DFT results

compound & case & method & remark & result \\
\hline
OH-terminated amorphous HfO$_{2}$ (6.7 OH nm⁻²) & reaction O-H* + InMe3 → O-InMe2* + CH4 (InMe3 = trimethylindium) at a full inhibitor layer of aniline (bound by aniline + OH* → C6H6N* + H2O; 4.2 per nm²), less one molecule per cell,, 1.19 nm² cell, gas at 10 Pa & transition-state theory on optB88-vdW//r2SCAN+rVV10 & not checked against measurements; one patch of a glass that a learned potential made; with estimated vibrations & Arrhenius activation energy of the reaction from the adsorbed state (250 °C) 0.41 eV; log10 of the rate constant of the reaction from the adsorbed state in s⁻¹ (250 °C) 5.6; log10 of the reverse rate constant in s⁻¹ (250 °C) -6.4; Arrhenius activation energy of desorption of the gaseous product (250 °C) 0.14 eV; log10 of the rate constant of desorption of the gaseous product in s⁻¹ (250 °C) 11.6; log10 of the reaction probability per collision (250 °C) -3.3 \\
TiN (100), bare & reaction Co(CO)3(NO) → O* + C3CoNO3* at a full inhibitor layer of butanethiol (bound by BuSH → C4H9S* + ½ H2; 5.6 per nm²), 1.78 nm² cell, gas at 10 Pa & transition-state theory on r2SCAN+rVV10 & not checked against measurements; a higher saddle may lie on the way; an unconfirmed saddle; its electronic state is in doubt; the inhibitors move aside, over an unknown barrier; the reference layer relaxed to a lower form; with estimated vibrations & Arrhenius activation energy of the reaction from the adsorbed state (250 °C) 2.23 eV; log10 of the rate constant of the reaction from the adsorbed state in s⁻¹ (250 °C) -10.8 \\
AlN(0001), with NH2 on three in four of the top Al atoms and NH3 on the rest, carrying the product of N-H* + MoO2(acac)2 → N-MoO(OH)(acac)2* & reaction MoO(OH)(acac)2* + H2 → MoHO(OH)(acac)* + Hacac, 1.00 nm² cell, gas at 10 Pa & transition-state theory on optB88-vdW//r2SCAN+rVV10 & not checked against measurements; an unconfirmed saddle; the adsorbed and transition states count from slightly different forms of the surface; the polar slab has an unscreened field; the precursor's own reaction is doubtful; the saddle covers only part of the step; with estimated vibrations & Arrhenius activation energy of the reaction from the adsorbed state (250 °C) 1.05 eV; log10 of the rate constant of the reaction from the adsorbed state in s⁻¹ (250 °C) 2.2 \\
clean tungsten (110) surface & reaction MoO2Br2 → MoO2Br* + Br* at a full inhibitor layer of aniline (bound by aniline → C6H6N* + ½ H2; 2.7 per nm²), less one molecule per cell,, 1.48 nm² cell, gas at 10 Pa & transition-state theory on optB88-vdW//r2SCAN+rVV10 & not checked against measurements; with estimated vibrations & Arrhenius activation energy of the reaction from the adsorbed state (400 °C) 0.29 eV; log10 of the rate constant of the reaction from the adsorbed state in s⁻¹ (400 °C) 11.0; log10 of the reverse rate constant in s⁻¹ (400 °C) 11.9; log10 of the forward rate per site in s⁻¹, ignoring the reverse reaction (400 °C) 4.1 \\
OH-terminated amorphous SiO$_{2}$ (4.1 OH nm⁻²) & reaction O-H* + MoO2Cl2 → O-MoO2Cl* + HCl at a full inhibitor layer of (dimethylamino)dimethyl(3,3,3-trifluoropropyl)silane (bound by SiMe2(C2H4CF3)(NMe2) + H* → SiC5H10F3* + C2H7N; 2.1 per nm²), less one molecule per cell,, 1.45 nm² cell, gas at 10 Pa & transition-state theory on ωB97M-V//r2SCAN+rVV10 & not checked against measurements; one patch of a glass that a learned potential made; the slab has a lower form; with estimated vibrations & Arrhenius activation energy of the reaction from the adsorbed state (400 °C) 0.95 eV; log10 of the rate constant of the reaction from the adsorbed state in s⁻¹ (400 °C) 6.1; log10 of the reverse rate constant in s⁻¹ (400 °C) 10.1; log10 of the reaction probability per collision (400 °C) -6.9 \\
Mo(110), with half a layer of O in threefold hollows (2×1) & reaction [C6H6N]* + MoO2Cl2 → Cl* + [C6H6N]MoO2Cl at a full inhibitor layer of aniline (bound by aniline → C6H6N* + ½ H2; 3.9 per nm²), 1.82 nm² cell, gas at 10 Pa & transition-state theory on optB88-vdW//r2SCAN+rVV10 & not checked against measurements; from a constrained structure, not a true saddle; with estimated vibrations & Arrhenius activation energy of the reaction from the adsorbed state (400 °C) 1.52 eV; log10 of the rate constant of the reaction from the adsorbed state in s⁻¹ (400 °C) -0.4; log10 of the reverse rate constant in s⁻¹ (400 °C) 3.2; log10 of the reaction probability per collision (400 °C) -13.2 \\
clean ruthenium (0001) surface & reaction Ru(tmm)(CO)3 → Ru(tmm)(CO)2* + CO* (Ru(tmm)(CO)3 = tricarbonyl(trimethylenemethane)ruthenium) at a full inhibitor layer of diethyl sulfide (bound by Et2S → C2H5S* + C2H5*; 2.5 per nm²), 1.57 nm² cell, gas at 10 Pa & transition-state theory on rev-vdW-DF2//r2SCAN+rVV10 & not checked against measurements; from a constrained structure, not a true saddle; the inhibitors move aside, over an unknown barrier; the top may be a constrained point on the way into the layer; with estimated vibrations & Arrhenius activation energy of the reaction from the adsorbed state (250 °C) 1.23 eV; log10 of the rate constant of the reaction from the adsorbed state in s⁻¹ (250 °C) 1.0; log10 of the reverse rate constant in s⁻¹ (250 °C) -8.1; log10 of the reaction probability per collision (250 °C) -12.0 \\
clean C54-TiSi$_{2}$(001) surface & reaction Ru(PhEt)(Et-chd) → C16H21Ru* + H* (by C-H scission, with further changes of bonds; Ru(PhEt)(Et-chd) = (1-ethyl-1,4-cyclohexadiene)(ethylbenzene)ruthenium), 1.57 nm² cell, gas at 10 Pa & transition-state theory on r2SCAN+rVV10 & this method missed its lab check on sticking probabilities; a lower path may exist; crowded by its periodic images; other bonds change too; the adsorbed molecule has a nearly broken bond; the slab has a lower form & Arrhenius activation energy of the reaction from the adsorbed state (250 °C) 0.63 eV; log10 of the prefactor of the reaction from the adsorbed state in s⁻¹ (250 °C) 12.0; log10 of the rate constant of the reaction from the adsorbed state in s⁻¹ (250 °C) 5.9 \\